Calculated properties

We ran DD-r2SCANH on Li2TeF6 (#162) (ordered P-31m structure with 33% unlike-atom pairs) and found that its computed bandgap is 4.48 eV.
We ran WC on Ni5PtFe2 (#65) (ε_biax = +1.5% in the (001) plane, all other strains zero) and found that its computed bandgap is 0.00 eV.
When SnGe (#4) is calculated with HSE06, the computed bandgap is 0.46 eV.
When Ti2P2O9 (P21/c) (+0.8% uniaxial strain along [010]) is calculated with HSE06, the computed bandgap is 4.77 eV.
When Cu2K4AsSb (#38) (uniaxially strained by -2% along [100]) is calculated with revTPSS, the computed bandgap is 1.13 eV.
When Ga3NP2 (#156) is calculated with r2SCAN, the computed bandgap is 0.00 eV.
We ran MS1 on C2H4N2S2 (P21/c) and found that its computed bandgap is 2.63 eV.
We ran GW (G₀W₀@PBEsol) on C7H4BrNO (P21) and found that its computed bandgap is 5.00 eV.
We ran PBEsol+DMFT on Sc3CoIn (P63/mmc) and found that its computed bandgap is 0.00 eV.
We ran HSE06 on HfTi5C4 (P3m1) (at 16 GPa) and found that its computed bandgap is 0.00 eV.
When Co4W3Ta2 (#164) (at the lattice parameters of Ta2W3Mo4) is calculated with HISS, the computed bandgap is 0.00 eV.
We ran GW (G₀W₀@HSE06) on Pd2TeSeO6 (#8) and found that its computed bandgap is 3.04 eV.
We ran HSE06 on Rh2Y5O12 (#12) (remark: doubtful) and found that its computed bandgap is 0.44 eV.
We ran HSE06 on C6H16I2N2Pd (#15) and found that its computed bandgap is 2.68 eV.
We ran PBEsol+DMFT on TaVSe4 (P2/m) and found that its computed bandgap is 0.00 eV.
We ran WC on cubic Cu3N (+0.8% equibiaxial strain in (110)) (remark: doubtful: the gap is so narrow that the bands may be crossed or inverted) and found that its computed bandgap is 0.09 eV. As measured, unstrained Cu3N (anti-ReO3, Pm-3m) has an optical gap of 1.92 eV (UV-vis absorption).
We ran HSE06+D3 on C7H3ClN2O2 (#2) (uniaxially strained by +1.6% along [010]) and found that its computed bandgap is 3.83 eV.
We ran r2SCAN on ZnCu2O4 (#88) and found that its computed bandgap is 0.82 eV.
When Mg4NaBa3 (#123) is calculated with HSE12s, the computed bandgap is 0.00 eV.
We ran HSE06 on Cr3Ge5Se2Te6 (#8) and found that its computed bandgap is 0.00 eV.
We ran HSE06 on Pt5O8 (F-43m) and found that its computed bandgap is 0.71 eV.
We ran AM05 on CMn2 (#12) (spin-parallel state) and found that its computed bandgap is 0.00 eV.
We ran HSE06 on Al6Cu3Pt (#156) and found that its computed bandgap is 0.00 eV.
When MnK2F5 (#123) is calculated with HSE06 (remark: not the ground state), the computed bandgap is 2.73 eV.
We ran PBEsol on AlFe4 (#87) and found that its computed bandgap is 0.00 eV.
When C42H24N16Te2 (#2) is calculated with TPSSh (remark: doubtful: the gap is so narrow that the bands may be crossed or inverted), the computed bandgap is 0.12 eV.
When PdNb2 (#69) is calculated with HSE06, the computed bandgap is 0.00 eV.
We ran r2SCAN0 on CdRbCl2Br (#123) (uniaxially strained by +1% along [001]) and found that its computed bandgap is 3.87 eV.
We ran SCAN+rVV10 on AgRhFe (#129) (remark: not the ground state) and found that its computed bandgap is 0.00 eV.
When C5H7N11O6 (#2) is calculated with rVV10, the computed bandgap is 1.51 eV.
We ran WC on GaAlN2 (#156) and found that its computed bandgap is 2.54 eV.
We ran HSE06 on CuFeAg2As2O8 (#81) (remark: doubtful: it relaxed to a cell whose proportions differ from the given one's by over 8%) and found that its computed bandgap is 1.62 eV.